Calculated properties

With DFT-PBEsol, we obtain for zinc-blende BeSe in F-43m a VRH Poisson's ratio of 0.225, a polycrystalline P-wave velocity of 5.916 km/s, a S-wave velocity of the polycrystalline material of 3.526 km/s and a θ_D^el of 452.6 K.
With optB88-vdW, we obtain for K2CdZnF6 in Fm-3m (in the unit cell of Rb2CdZnF6) a VRH Poisson's ratio of 0.299, a polycrystalline P-wave velocity of 5.222 km/s, a S-wave velocity of the polycrystalline material of 2.797 km/s and a θ_D^el of 369.9 K.
With DFT (LDA), we obtain for WMg6 in Fm-3m a VRH Poisson's ratio of 0.297, a polycrystalline P-wave velocity of 5.158 km/s, a S-wave velocity of the polycrystalline material of 2.771 km/s and a θ_D^el of 333.8 K.
With DFT-PBEsol, we obtain for TiIr4Cu in F-43m a VRH Poisson's ratio of 0.376, a polycrystalline P-wave velocity of 4.724 km/s, a S-wave velocity of the polycrystalline material of 2.103 km/s and a θ_D^el of 284.4 K.
In the lab, Ge (Fd-3m) shows a Poisson's ratio of 0.273 (300 K), a Knoop hardness of 750 kgf/mm², a longitudinal speed of sound of 5400 m/s, a transverse speed of sound of 3.1 km/s (293 K) and a Debye temperature of 366 K. Calculations on diamond-cubic germanium in Fd-3m with DFT-PBEsol yield a VRH Poisson's ratio of 0.212, an empirical-model Hv of 7.249 GPa, a polycrystalline P-wave velocity of 4.987 km/s, a S-wave velocity of the polycrystalline material of 3.015 km/s and a θ_D^el of 349.7 K.
Calculations on CrCo3 in Pmmm with DFT-PBEsol (remark: doubtful) yield a VRH Poisson's ratio of 0.275 and a polycrystalline P-wave velocity of 6.896 km/s.
Calculations on CaLa2O4 in Fd-3m (in the unit cell of CaY2O4) with hybrid DFT (HSE06) yield a VRH Poisson's ratio of 0.459, a polycrystalline P-wave velocity of 5.975 km/s, a S-wave velocity of the polycrystalline material of 1.648 km/s and a θ_D^el of 223.3 K.
With DFT-PBEsol, we obtain for Mn3ZnGe2 in P6/mmm a VRH Poisson's ratio of 0.205, a polycrystalline P-wave velocity of 5.146 km/s, a S-wave velocity of the polycrystalline material of 3.133 km/s and a θ_D^el of 424.1 K.
Calculations on Al3BAs4 in Cm (in the unit cell of Ga3BAs4) with DFT-PBEsol (remark: doubtful: two programs disagree under PBEsol) yield a VRH Poisson's ratio of 0.257.
With DFT-PBEsol, we obtain for vacancy-ordered double perovskite cesium hexabromoplatinate in Fm-3m a VRH Poisson's ratio of 0.255, a polycrystalline P-wave velocity of 1.946 km/s, a S-wave velocity of the polycrystalline material of 1.117 km/s and a θ_D^el of 114.8 K.
Measurements on Ar (solid, Fm-3m) at ambient pressure find a Poisson's ratio of 0.25 (0 K, sonic). Calculations on argon in Fm-3m (at a pressure of 4 GPa) with r²SCAN+D3(BJ) yield a VRH Poisson's ratio of 0.319.
Calculations on SrPd5 in F-43m with DFT (r2SCAN) yield a VRH Poisson's ratio of 0.373, a polycrystalline P-wave velocity of 4.114 km/s, a S-wave velocity of the polycrystalline material of 1.853 km/s and a θ_D^el of 237.4 K.
With DFT-PBEsol, we obtain for Ta7Ru in Im-3m a VRH Poisson's ratio of 0.389, a polycrystalline P-wave velocity of 4.172 km/s, a S-wave velocity of the polycrystalline material of 1.778 km/s and a θ_D^el of 232.7 K.
With DFT (r2SCAN), we obtain for TiIr7 in Fm-3m a VRH Poisson's ratio of 0.246, a polycrystalline P-wave velocity of 5.612 km/s, a S-wave velocity of the polycrystalline material of 3.259 km/s and a θ_D^el of 443.4 K.
Calculations on Be4OsGe in F-43m with DFT-PBEsol yield a VRH Poisson's ratio of 0.305, a polycrystalline P-wave velocity of 5.874 km/s, a S-wave velocity of the polycrystalline material of 3.109 km/s and a θ_D^el of 487.8 K.
Calculations on HfBi in P213 with HSE12 yield a VRH Poisson's ratio of 0.281, a polycrystalline P-wave velocity of 3.646 km/s, a S-wave velocity of the polycrystalline material of 2.014 km/s and a θ_D^el of 232.7 K.
Calculations on trimanganese silicide in Pm-3n with HISS (remark: doubtful) yield a VRH Poisson's ratio of 0.179, a polycrystalline P-wave velocity of 5.548 km/s, a S-wave velocity of the polycrystalline material of 3.468 km/s and a θ_D^el of 451.2 K.
With GAM, we obtain for cubic perovskite barium metasilicate a VRH Poisson's ratio of 0.235, a polycrystalline P-wave velocity of 6.951 km/s, a S-wave velocity of the polycrystalline material of 4.090 km/s and a θ_D^el of 600.1 K.
Calculations on Ti3HfO in Pm-3m with DFT-PBEsol yield a VRH Poisson's ratio of 0.280, a polycrystalline P-wave velocity of 5.856 km/s, a S-wave velocity of the polycrystalline material of 3.239 km/s and a θ_D^el of 439.5 K.
Calculations on RbVN2 in Fd-3m with DFT (r2SCAN) yield a VRH Poisson's ratio of 0.337, a polycrystalline P-wave velocity of 6.624 km/s, a S-wave velocity of the polycrystalline material of 3.289 km/s and a θ_D^el of 422.7 K.
With hybrid DFT (HSE06), we obtain for NbMnRhAl in F-43m a VRH Poisson's ratio of 0.245, a polycrystalline P-wave velocity of 7.032 km/s, a S-wave velocity of the polycrystalline material of 4.086 km/s and a θ_D^el of 562.3 K.
With rVV10, we obtain for Ca2CrO3Cl in P4/nmm a VRH Poisson's ratio of 0.250.
Calculations on Cr3Sn in Pm-3n with DFT (LDA) yield a VRH Poisson's ratio of 0.325, a polycrystalline P-wave velocity of 6.344 km/s, a S-wave velocity of the polycrystalline material of 3.228 km/s and a θ_D^el of 458.9 K.
Calculations on NaLaHf2O6 in R3 with DFT-PBEsol yield a VRH Poisson's ratio of 0.299, a polycrystalline P-wave velocity of 5.600 km/s, a S-wave velocity of the polycrystalline material of 3.000 km/s and a θ_D^el of 423.3 K.